| compound | space group | case | theory | remark | result |
|---|---|---|---|---|---|
| amorphous SiO2 with 4.1×10¹⁴ OH/cm² | - | reaction O-H* + HfCp(NMe2)3 → O-Hf(C5H5)(NMe2)2* + HNMe2 (HfCp(NMe2)3 = (cyclopentadienyl)tris(dimethylamido)hafnium) at a full inhibitor layer of pivalic acid (bound by tBuCOOH + OH* → C5H9O2* + H2O; 2.8 per nm²), less one molecule per cell,, 1.45 nm² cell | r²SCAN+rVV10 | not checked against measurements; one patch of a glass that a learned potential made; the separated products may be too high; the slab has a lower form | reaction energy including product desorption, relative to the separated reactants -0.72 eV |
| reaction Ru(C6H6)(tmm)* → Ru(CH2C(CH)CH2)(C6H6)* + H* on Ru(0001) precovered with 12.6 O per nm² | - | 1.59 nm² cell, tmm: trimethylenemethane | harmonic transition-state theory on RPBE//rev-vdW-DF2 | the barrier may be too low, as DFT didn't follow the whole path | log10 k_b (s⁻¹ per site, unit coverages) at 300 °C 13.1 |
| beta-Si3N4 | P63/m | interstitial Mg | r²SCAN | a lower state may be missing | unpaired electron count at charge +2 0.0; unpaired electron count at charge +1 1; unpaired electron count at charge 0 0.0; μ_Mg in the PAW sphere at defect charge state q = +1 0.19 Bohr magnetons |
| Si | Fd-3m, No. 227 | (111) cleavage with H occupying interstitial sites on the fracture plane, 7.8 H per nm² or 1 per primitive cell of the plane, neutral cell, cut between atomic planes 2.36 Å apart | r²SCAN | not checked against measurements; the guests' form in the crystal is probably only metastable | change in the work of rigid separation from the pure host value, per hydrogen atom -2.13 eV; ideal cleavage strength (rigid separation) 7.15 GPa; change in peak cohesive stress (σ_max − σ_max,pure)/σ_max,pure -67.9 % |
| interstitial hydrogen in low-density amorphous InGaZnO4 (4.75 g/cm³) | - | - | HISS | a learned potential made the glass; the activation energy is too high, to judge by measurements | standard deviation over samples of the barrier to long-range migration out of the deepest site, charge state +1 0.22 eV |
| amorphous In-Ga-Zn-O (In:Ga:Zn = 4:1:1) | - | In atom (bonded to 5 O; 2.73 Å from the defect) at interstitial H (charge -1; as a hydroxyl; nearest metals Ga at 2.4 Å, In at 2.6 Å, In at 2.7 Å, In at 2.8 Å and In at 3.2 Å) | r²SCAN | not checked against measurements; a learned potential made the glass; metals trap two of the electrons, and in HSE06 such forms are almost never as stable as charge +1; includes a lasting rearrangement of the glass; without the cell's charged background, about 0.2 eV higher per unit of positive charge; with the core hole its sign may differ | In 1s XPS binding energy shift (initial-state approximation) referenced to the mean of all In sites in the defect-free film 0.25 eV; initial-state In 1s core-level shift (CLS) from the same atom's binding energy in the pristine structure 0.02 eV |
| zinc-blende Ge0.5Si0.5 | F-43m, No. 216 | H_Ge defect | DD-RSH-CAM | a charge may not be stable | upper limit of the stable charge-state range 1 e; lower limit of the stable charge states -2 e |
| aqueous-phase reaction of OH⁻ with SiH2(OH)-SiH2SiH3 (Si cluster model) that breaks the Si-Si bond | - | 3 further explicit waters, etchant at 1 mol/L, associative path | DLPNO-CCSD(T)/CBS//B3LYP-D4 plus ωB97M-V/SMD solvation | this method missed its lab check | effective activation Gibbs energy at 25 °C (maximum rise above the lowest preceding minimum, reactants included) 54.8 kJ mol⁻¹; base-10 logarithm of the per-bond Eyring rate in s⁻¹ at 25 °C and an etchant concentration of 1 mol L⁻¹ 3.2 |
| OH⁻ formation from InH(OH) by gas-phase DEA with loss of neutral InH | - | - | PBE0-D3(BJ)//ωB97X-D3(BJ) | not checked against measurements | thermochemical threshold E_th(0 K) 0.82 eV |
| surface-bound CH2OH on silicon-terminated NbSi2(10-12) | - | - | optB88-vdW//rev-vdW-DF2 | the same calculation in rev-vdW-DF2 missed its lab check | energy of formation from CH4(g), H2O(g) and H2(g) 0.59 eV |
| gaseous Zn(CF3)2⁻ | - | doublet, anion of: bis(trifluoromethyl)zinc | ωB97X-D3(BJ) | - | ZPE correction 0.672 eV |
| CH3NCH2 adsorbed on Mo(110) | - | - | detailed balance with unit sticking on rev-vdW-DF2 | this method missed its lab check on binding energies | lg(k_des/s⁻¹) at T = 200 °C -10.3; lg(k_des/s⁻¹) at T = 300 °C -5.4; lg(k_des/s⁻¹) at T = 400 °C -2.0 |
| anatase TiO2 with 1 Sc for Ti and 1 Ta for Ti in 16 formula units | - | lowest arrangement found, stress-free, space group Pmm2, the ideal anatase cell's axes a ≤ b | PBEsol | not checked against measurements | lattice constant a 3.786 Å; b 3.793 Å; c lattice parameter 9.639 Å; V_cell/Z 34.60 Å³ |
| bare Co(0001) | - | surface Co atom (bonded to 9 Co, and to Cl of the adsorbate; 0.1 Å above the adsorbate-free surface's top heavy atom; one of 7 alike) beside reacted Si2Cl6 (split into Cl3Si2 (on Co) and 3 × Cl (on Co)), coverage 1.19 per nm² | PBEsol ΔSCF on r²SCAN+rVV10 geometries | its lab check passed, but had no case like this; its calibration, in a metal, may not carry over; other products may be lower; about the mean of a spin-split line | binding energy E_b of the cobalt 2p3/2 level with respect to the Fermi energy after calibration to one experimental line 778.07 eV |
| gaseous GeF4(OMe2) | - | - | PBE0-D3(BJ) | - | Ge-L bond length (L bound through F) 1.705 Å; Ge-L bond length (L bound through O) 2.201 Å; IAO atomic charge at the Ge centre 1.96 e; Bader charge of the central Ge atom 2.73 e |
| substitutional Br at a site 3.8 Å below the Ir(100) surface | - | - | rev-vdW-DF2 | this method missed its lab check on pure metals; the real surface reconstructs, unlike this one | E_f(Br_Ir) vs. HBr(g) − 0.5 H2(g) and solid Ir 4.68 eV |